Calculated properties

Task: estimate the DD-RSH-CAM result for platinum replacing aluminum in ordered Ga0.75Al0.25P in P-43m, no. 215 (ordered alloy).
Answer: nearest-neighbour Pt–P distance, charge state -2 2.32 Å, Pt off-site displacement, q = -2 0.01 Å, nearest-neighbour Pt–P distance, charge state -3 2.30 Å and Pt off-site displacement, q = -3 0.01 Å